DFT results

the study of doping limits (r2SCAN, against HSE06's band edges) run on Sr2Be2O3Te in P-6 finished: p-type doping limit above the valence-band top = -0.10 eV
the study of doping limits (r2SCAN+rVV10, against HSE06's band edges) run on Li2MgSnSe4 in I-4 finished: p-type doping limit above the valence-band top = 0.87 eV, n-type doping limit below the conduction-band bottom = 0.80 eV, lower doping limit = 0.80 eV
the study of doping limits (r2SCAN+rVV10, against HSE06's band edges) run on NaMg2InTe4 in Pmn2_1 finished: p-type doping limit above the valence-band top = 1.02 eV, n-type doping limit below the conduction-band bottom = 0.80 eV, lower doping limit = 0.80 eV
the study of doping limits (r2SCAN+rVV10, against HSE06's band edges) run on Hf2TeSe3 in P-3m1 finished: p-type doping limit above the valence-band top = -0.07 eV, n-type doping limit below the conduction-band bottom = -1.26 eV